{"formula": "NbTi2Si2C5", "sg": "P3m1", "case": "Nb_i[0], 30-atom cell, chemical potentials of the pure elements", "xc": "vdW-DF2", "remark": "doubtful: it includes the strain energy of another functional's geometry", "formation energy [eV]": 0.85}
{"formula": "AgCuNiSn", "sg": "P21/m", "case": "neutral Sn vacancy, 32-atom cell, from the pure elements", "xc": "optPBE-vdW", "remark": "doubtful: it includes the strain energy of another functional's geometry", "formation energy [eV]": 0.30}